DFT results

The Ca_Ga-B_Ga complex in gallium nitride (GaN) (charge -1, atom: Ca with 5 N at 2.22 to 2.89 Å, part of the defect) was studied in HSE06 ΔSCF on r2SCAN geometries (remark: such values missed their lab check, which had only other elements), where its Ca 2p binding energy minus that of calcium substituting for gallium in charge state -1 equals 0.39 eV.
Within PBEsol ΔSCF on r2SCAN geometries, Ca on Al's site next to a vacancy of O in alpha-Al2O3 (R-3c) (charge +1, atom: Ca with 7 O at 2.10 to 2.87 Å, part of the defect) (remark: such values missed their lab check, which had only other elements) is found to have a Ca 2p binding energy minus that of calcium substituting for aluminum in charge state -1 of 2.18 eV.